Computed values

With PBEsol on HSE06 bands + spin-orbit coupling, we obtain for BaAlGeH [P3m1] an electron mobility (directional average, 300 K) of 132.1 cm²/(V s), a basal-plane electron mobility at 300 K of 174.5 cm²/(V s), an electron mobility (∥ c, 300 K) of 47.22 cm²/(V s), an orientation-averaged mobility of holes at 300 K of 165.0 cm²/(V s), a hole mobility in the ab plane at 300 K of 205.6 cm²/(V s) and a 300 K hole mobility along the crystallographic c axis of 83.89 cm²/(V s).

With PBEsol on HSE06 bands + spin-orbit coupling, we obtain for rock-salt barium telluride (-0.75% uniaxial strain along [110]) an electron mobility (directional average, 300 K) of 56.96 cm²/(V s), an electron mobility μ$_e$ in the loading direction at T = 300 K of 56.99 cm²/(V s), a μ$_n$ (⊥ stress, avg., 300 K) of 56.94 cm²/(V s), an orientation-averaged mobility of holes at 300 K of 40.69 cm²/(V s), a hole mobility along the stress direction at 300 K of 43.31 cm²/(V s) and a mean hole mobility transverse to the applied stress at 300 K of 39.39 cm²/(V s).